Computed values

testibiopalladite (PdSbTe)
functional: r2SCAN
lowest plasma frequency ω_p along any direction: 3.71 eV
largest principal plasma frequency: 3.71 eV
plasma frequency for light polarized along a: 3.71 eV
b-axis plasma frequency: 3.71 eV
c-axis plasma energy ħω_p: 3.71 eV
rms Fermi velocity: 5.47 10⁵ m/s

Gd3Pd4Zn4 [Immm]
functional: r2SCAN
lowest plasma frequency ω_p along any direction: 2.73 eV
largest principal plasma frequency: 4.56 eV
plasma frequency for light polarized along a: 4.56 eV
b-axis plasma frequency: 2.96 eV
c-axis plasma energy ħω_p: 2.73 eV
rms Fermi velocity: 4.64 10⁵ m/s

NbNiAs [Pnma]
functional: r2SCAN
lowest plasma frequency ω_p along any direction: 1.96 eV
largest principal plasma frequency: 2.16 eV
plasma frequency for light polarized along a: 2.16 eV
b-axis plasma frequency: 1.96 eV
c-axis plasma energy ħω_p: 2.16 eV
rms Fermi velocity: 4.20 10⁵ m/s